Calculated properties

With B3LYP-D4/C-PCM, we obtain for In(OH)2(H2O)–NH2 in aqueous solution (before any attack on the bond shown by the dash) a r(In–N_leaving) of 2.239 Å.